Within r2SCAN meta-GGA, Be5Co3 (Cmmm) is found to have a volume per atom of 8 Å³/atom.